Calculated properties

When a neutral Y atom on In's site in clean InN(0001)-2×2 with In adatoms (1.30 nm² cell) is calculated with r²SCAN+rVV10, the Bader charge of the Y atom (in an adatom's place) is 1.46 e, the Bader charge of the Y atom (in the top atomic layer (a site that bears an adatom)) is 1.93 e, the Bader charge of the Y atom (in the top atomic layer (a threefold site)) is 1.98 e and the Bader charge of the Y atom (in the third atomic layer) is 2.00 e.